Calculated properties

| Formula | Space group | Functional | Result | expt. |
|---|---|---|---|---|
| Sc3SnN | Cmmm | r2SCAN | number of electrons in occupied 2p states per N atom 4.2; occupied N 2p band centre relative to EF -4.55 eV | - |
| Ba1 In5 Ir1 | No. 123 | r2SCAN | worst-axis ρ0λ 27.6 ×10⁻¹⁶ Ω m² | - |
| As1 Na1 P2 Zn4 | No. 166 | r2SCAN | electron effective mass in the ab plane 0.25 m₀; electron m* (∥ c) 0.33 m₀ | - |
| Pd1 Pt1 Zn6 | No. 69 | r2SCAN | Drude plasma frequency 7.46 eV; √⟨v_F²⟩ 10.6 ×10⁵ m/s; interconnect figure of merit ρλ 9.86 ×10⁻¹⁶ Ω m²; minimum plasma energy ħω_p 6.52 eV; ωp,max 8.19 eV; ρλ along the most favorable axis 8.64 ×10⁻¹⁶ Ω m² | - |
| LaAgAu4 | F-43m | r2SCAN | mean Bader effective charge QB of La 1.69 e; mean Bader effective charge QB of Ag -0.04 e; mean Bader effective charge QB of Au -0.41 e | - |
| Ba2Ag7Zn2 | C2/m | r2SCAN | interband part of Im ε(ω) at a photon energy of 0.5 eV 104; interband part of Im ε(ω) at a photon energy of 0.75 eV 63; interband part of Im ε(ω) at a photon energy of 1 eV 34; interband part of Im ε(ω) at a photon energy of 1.25 eV 23; interband part of Im ε(ω) at a photon energy of 1.5 eV 15; interband part of Im ε(ω) at a photon energy of 2 eV 7.2 | - |
| Br8 Ca4 Hg1 | No. 12 | r2SCAN+SOC | valence-band spin splitting 0.00 meV; valence-band spin-splitting coefficient α 0.00 eV Å; conduction-band spin splitting 0.00 meV; linear spin-splitting coefficient of the conduction band 0.00 eV Å | - |
| (NH4)2ReF6 | P-3m1 | r2SCAN+rVV10 | number of electrons in occupied 2p states per N atom 4.2; normalized first moment of the occupied N 2p projected density of states about the VBM -8.91 eV; number of electrons in occupied 1s states per H atom 0.4; normalized first moment of the occupied H 1s projected density of states about the VBM -8.97 eV; number of electrons in occupied 5d states per Re atom 4.4; normalized first moment of the occupied Re 5d projected density of states about the VBM -3.43 eV | - |
| C4H8Cl2CuN2O4 | No. 15 | r2SCAN+rVV10 | bulk modulus B 24 GPa | - |
| H5 Nd1 Sr1 | No. 109 | r2SCAN | cell volume per atom 12.4 Å3/atom | - |
| SmNi2As2 | P4/nmm | r2SCAN | bulk modulus B 132 GPa | - |
| Co1 Mg6 Ni1 O8 | No. 123 | r2SCAN+U | electron effective mass in the ab plane 34 m₀ | - |
| ScIrSi3 | I4mm | r2SCAN | bulk modulus B 139 GPa | - |
| tetragonal rutile SnO2 | - | r2SCAN | band gap pressure coefficient 53.3 meV/GPa; theoretical change in band gap per unit volumetric strain -10.8 eV; theoretical change in the smallest direct energy gap per unit volumetric strain -10.8 eV; incompressibility K 203 GPa | bulk modulus 218 GPa (rutile, K' assumed 7) |
| B2 Er3 Ni13 | No. 191 | r2SCAN | number of electrons in occupied 5d states per Er atom 2.3; occupied Er 5d band centre relative to EF -2.99 eV; number of electrons in occupied 3d states per Ni atom 8.8; occupied Ni 3d band centre relative to EF -2.10 eV; number of electrons in occupied 2p states per B atom 2.7; occupied B 2p band centre relative to EF -4.55 eV | - |
| Fe1 Mn1 Ta1 Ti1 | No. 99 | r2SCAN | CIE L* 81; CIELAB a* (+ red, − green) 0.00; b* -2; chroma C* 2 | - |
| Ag4 La3 Mg1 | No. 123 | r2SCAN | hyperbolic window width 0.00 eV; mean imaginary part of the interband dielectric function from 800 to 2500 nm 39 | - |
| ZrNbTe4 | C2/m | r2SCAN+rVV10 | zz component of the Zr electric-field-gradient tensor in its principal axis system -6.08 ×10²¹ V/m²; Zr quadrupolar asymmetry parameter ηQ 0.25; magnitude of e²qQ/h at the Zr site 25.9 MHz; position of the highest-frequency peak in the zirconium NQR spectrum 7.67 MHz; zz component of the Nb electric-field-gradient tensor in its principal axis system -6.45 ×10²¹ V/m²; Nb quadrupolar asymmetry parameter ηQ 0.37 | - |
| C5H11F4N2P | No. 2 | r2SCAN+rVV10 shifted to the HSE06 gap | direct absorption onset at α = 1 μm⁻¹ 5.01 eV; theoretical absorption threshold measured from the band-gap energy 0.00 eV; direct absorption onset at α = 10 μm⁻¹ 5.15 eV; direct contribution to the absorption coefficient at 589 nm 0.00 per μm; ideal solar cell efficiency for a 0.5 μm thick absorber with direct absorption only 0.0 % | - |
| B1 Co2 Hf1 Ru1 | No. 123 | r2SCAN | mean imaginary part of the interband dielectric function from 800 to 2500 nm 20 | - |
| Cd2 La15 Rh5 | No. 160 | r2SCAN | number of electrons in occupied 5d states per La atom 2.2; occupied La 5d band centre relative to EF -1.47 eV; number of electrons in occupied 4f states per La atom 0.1; occupied La 4f band centre relative to EF -1.56 eV; number of electrons in occupied 4d states per Rh atom 8.3; occupied Rh 4d band centre relative to EF -2.67 eV | - |
| Ag3 Rh1 Zn4 | No. 123 | r2SCAN | shear modulus 33.6 GPa; modulus of elasticity in tension 92.1 GPa; ν 0.37; crystallographic density Dx 9.56 g/cc; incompressibility K 118 GPa; elastic anisotropy index Aᵁ 7.5 | - |
| spinel MnFe2O4 | No. 227 | r2SCAN+U | position of the highest-frequency peak in the oxygen NQR spectrum 0.154 MHz | - |
| Ag2 Nb1 Rb1 Se4 | No. 40 | r2SCAN+rVV10 | E above hull 5 meV atom⁻¹; crystal binding energy relative to isolated atoms 3.86 eV atom⁻¹; crystallographic density Dx 4.99 g/cc | - |